Computed values

| crystal | symmetry | method | hole effective mass in the ab plane [m0] | hole mass parallel to the c-axis [m0] |
|---|---|---|---|---|
| AcBiTiO₆ | P3̄1c | r²SCAN | 7.7 | 4.2 |
| Mg₂InIrO₆ | R3 | r²SCAN | 9.3 | 5.5 |